{"formula": "Hf5MnSb2", "sg": "No. 140", "xc": "r²SCAN", "mean Bader charge (Hf) [e]": 1.00, "mean Bader charge (Mn) [e]": -1.58, "mean Bader charge (Sb) [e]": -1.70}
{"formula": "Na2TlSb", "sg": "Fm-3m", "xc": "r2SCAN+rVV10", "bulk over shear modulus": 1.29, "longitudinal sound speed [km/s]": 3.18, "transverse sound speed [km/s]": 1.97, "mean sound speed [km/s]": 2.17, "Debye temperature [K]": 217, "minimum lattice thermal conductivity [W/(m K)]": 0.45}
{"formula": "CuLuSn", "sg": "No. 194", "xc": "r²SCAN", "shear modulus [GPa]": 48.3, "Young's modulus [GPa]": 122, "Poisson ratio": 0.26, "density [g/cm³]": 9.64, "hydrostatic bulk modulus [GPa]": 79.1, "universal anisotropy index": 0.51}
{"formula": "GeSiY2Zn2", "sg": "No. 59", "xc": "r²SCAN", "states at the Fermi level [per eV per atom]": 0.44}
{"formula": "Cu3SSe3Sn", "sg": "No. 8", "xc": "r²SCAN", "field gradient Vzz (Sn) [×10²¹ V/m²]": 1.17, "field gradient's asymmetry (Sn)": 0.17, "field gradient Vzz (S) [×10²¹ V/m²]": 10.1, "field gradient's asymmetry (S)": 0.06, "quadrupole coupling size (S) [MHz]": 16.9, "highest NQR line (S) [MHz]": 8.44}
{"formula": "Sc4SnO", "sg": "C2/c", "xc": "r²SCAN", "elastic constant (C11) [GPa]": 142, "elastic constant (C12) [GPa]": 65.5, "elastic constant (C13) [GPa]": 25.8, "elastic constant (C22) [GPa]": 139, "elastic constant (C23) [GPa]": 81.9, "elastic constant (C33) [GPa]": 122}
{"formula": "C3N3V8Zn2", "sg": "No. 164", "xc": "r²SCAN", "mean Bader charge (V) [e]": 1.41, "mean Bader charge (Zn) [e]": -0.53, "mean Bader charge (C) [e]": -1.69, "mean Bader charge (N) [e]": -1.71}
{"formula": "Ca3S2Te", "sg": "No. 71", "xc": "r2SCAN+rVV10", "mean electron mass [electron masses]": 0.42}
{"formula": "Ni5O8", "sg": "No. 12", "xc": "r2SCAN+U", "gap slope with pressure [meV/GPa]": -4.3, "calculated gap slope with log volume [eV]": 0.69, "calculated least direct gap slope with log volume [eV]": -0.96, "log moment slope with log volume": 0.05, "hydrostatic bulk modulus [GPa]": 159}
{"formula": "Ta4MnNi", "sg": "I422", "xc": "r²SCAN", "quadrupole coupling size (Mn) [MHz]": 1.84, "highest NQR line (Mn) [MHz]": 0.552, "field gradient Vzz (Ni) [×10²¹ V/m²]": 1.42, "field gradient's asymmetry (Ni)": 0.00, "quadrupole coupling size (Ni) [MHz]": 5.56, "highest NQR line (Ni) [MHz]": 2.78}
{"formula": "Mo8V3", "sg": "No. 12", "xc": "r²SCAN", "elastic constant (C44) [GPa]": 85.0, "elastic constant (C55) [GPa]": 108, "elastic constant (C66) [GPa]": 84.5, "elastic constant (C15) [GPa]": -34.1, "elastic constant (C25) [GPa]": -1.8, "elastic constant (C35) [GPa]": 33.3}
{"formula": "SbTe", "sg": "Imm2", "xc": "r2SCAN+rVV10", "elastic constant (C44) [GPa]": 2.8, "elastic constant (C55) [GPa]": 43.4, "elastic constant (C66) [GPa]": 3.0}
{"formula": "CaCrO3", "sg": "No. 2", "xc": "r2SCAN+U", "nearest neighbours (Cr–O) [Å]": 1.87, "nearest neighbours (Ca–O) [Å]": 2.31}
{"formula": "AgCu2GaSc4", "sg": "No. 166", "xc": "r²SCAN", "shear modulus [GPa]": 40.4, "Young's modulus [GPa]": 106, "Poisson ratio": 0.31, "density [g/cm³]": 5.53, "hydrostatic bulk modulus [GPa]": 92.0, "universal anisotropy index": 1.0}
{"formula": "ScTi2V", "sg": "No. 123", "xc": "r²SCAN", "energy of formation [eV per atom]": 0.08}
{"formula": "CeNiSn", "sg": "No. 62", "xc": "r²SCAN", "absorption of a small sphere in water (400 to 700 nm) [μm²/μm³]": 14, "absorption of a small sphere in water (700 to 1350 nm) [μm²/μm³]": 5.3}
{"formula": "CIY", "sg": "No. 12", "xc": "r2SCAN+rVV10", "wavelength (dip in reflectance) [nm]": 510, "reflectance (dip in reflectance) [%]": 16}
{"formula": "Ba11Ir4O24", "sg": "No. 88", "xc": "r²SCAN", "energy of formation [eV per atom]": -2.17}
{"formula": "CoPTa2", "sg": "No. 11", "xc": "r²SCAN", "Curie temperature [K]": 60, "mean field temperature [K]": 81, "Curie Weiss temperature [K]": 81, "magnon bandwidth [meV]": 138}
{"formula": "Al5Ni2Ti4", "sg": "No. 10", "xc": "r²SCAN", "width of hyperbolic range [eV]": 0.00, "mean interband ε2 from 800 to 2500 nm": 44}
{"formula": "PdRh2Te6", "sg": "No. 162", "xc": "r2SCAN+rVV10", "energy of formation [eV per atom]": -0.43}
{"formula": "SSeW", "sg": "No. 164", "xc": "r2SCAN+rVV10", "mean electron mass [electron masses]": 0.44}
{"formula": "CuZn6Zr2", "sg": "No. 164", "xc": "r²SCAN", "colour CIELAB (L*)": 76, "colour CIELAB (a*)": 3, "colour CIELAB (b*)": 4, "colour CIELAB (C*)": 6}
{"formula": "Cl6OsTl2", "sg": "No. 139", "xc": "r2SCAN+rVV10", "distance to the next valence band of its spin [eV]": 0.44}